First-principles data

Calculations on NbCr2Mn3Ru6 (space group C2/m) with PBEsol+DMFT yield a largest long-lived d-shell local moment in the paramagnetic state of 3.263 μB and a largest equal-time local magnetic moment of any d shell of 3.507 μB.
With PBEsol+DMFT, we obtain for Cu6MgO8 (space group Fm-3m, #225) a largest long-lived d-shell local moment in the paramagnetic state of 0.379 μB and a largest equal-time local magnetic moment of any d shell of 0.880 μB.
With PBEsol+DMFT, we obtain for Bi substituting for Mn in MnIn2S2Se2 (space group Cm) (1 in 4) a largest long-lived d-shell local moment in the paramagnetic state of 4.354 μB and a largest equal-time local magnetic moment of any d shell of 4.412 μB.
Calculations on AlNbO6Ti (space group Cc, #9) with PBEsol+DMFT yield a largest long-lived d-shell local moment in the paramagnetic state of 0.000 μB and a largest equal-time local magnetic moment of any d shell of 1.359 μB.
With PBEsol+DMFT, we obtain for Co4NiV (space group C2/m, #12) a largest long-lived d-shell local moment in the paramagnetic state of 0.676 μB, a largest equal-time local magnetic moment of any d shell of 1.895 μB and a quasiparticle mass renormalization of 1.954.
Calculations on AuCrTe2 (space group R-3m, #166) with PBEsol+DMFT yield a largest long-lived d-shell local moment in the paramagnetic state of 3.409 μB and a largest equal-time local magnetic moment of any d shell of 3.613 μB.
Calculations on Mn-site Lu in L12 MnNi3 (space group Pm-3m, #221) (1 in 8) with PBEsol+DMFT yield a largest long-lived d-shell local moment in the paramagnetic state of 3.488 μB and a largest equal-time local magnetic moment of any d shell of 3.659 μB.
With PBEsol+DMFT, we obtain for a neutral Cu vacancy in Mg2IrCuO6 (space group R3) (40-atom cell) a largest long-lived d-shell local moment in the paramagnetic state of 0.261 μB and a largest equal-time local magnetic moment of any d shell of 0.913 μB.
Calculations on a neutral vacant Co site in CaCoGe2Ni (space group I-4m2, #119) (25-atom cell) with PBEsol+DMFT yield a largest long-lived d-shell local moment in the paramagnetic state of 0.319 μB and a largest equal-time local magnetic moment of any d shell of 1.423 μB.
Calculations on a neutral vacant Mn site in CGa2Mn2Y (space group P4/mmm, #123) (24-atom cell) with PBEsol+DMFT yield a largest long-lived d-shell local moment in the paramagnetic state of 1.927 μB and a largest equal-time local magnetic moment of any d shell of 2.598 μB.
With PBEsol+DMFT, we obtain for AuMn3N (space group Pm-3m, #221) (remark: not the ground state) a largest long-lived d-shell local moment in the paramagnetic state of 3.530 μB and a largest equal-time local magnetic moment of any d shell of 3.698 μB.
With PBEsol+DMFT, we obtain for a 2D sheet of NbS10Sn2Ti2 (space group C2/m, #12) (1 layer) a largest long-lived d-shell local moment in the paramagnetic state of 0.150 μB, a largest equal-time local magnetic moment of any d shell of 1.649 μB and a quasiparticle mass renormalization of 1.085.
Calculations on a neutral vacant Zn site in AlCr3Se8Zn2 (space group R-3m, #166) (28-atom cell) with PBEsol+DMFT yield a largest long-lived d-shell local moment in the paramagnetic state of 3.226 μB and a largest equal-time local magnetic moment of any d shell of 3.436 μB.
With PBEsol+DMFT, we obtain for NbW (space group Cmmm, #65) a largest long-lived d-shell local moment in the paramagnetic state of 0.050 μB, a largest equal-time local magnetic moment of any d shell of 1.711 μB and a quasiparticle mass renormalization of 1.047.
Calculations on the (010) B4Mn surface (space group Pnnm, #58) (13.3 Å film) with PBEsol+DMFT yield a largest long-lived d-shell local moment in the paramagnetic state of 0.473 μB, a largest equal-time local magnetic moment of any d shell of 1.944 μB and a quasiparticle mass renormalization of 1.621.
Calculations on Cu-site Co in Cu3S3TaTe (space group R3m, #160) (1 in 12) with PBEsol+DMFT yield a largest long-lived d-shell local moment in the paramagnetic state of 1.874 μB and a largest equal-time local magnetic moment of any d shell of 2.009 μB.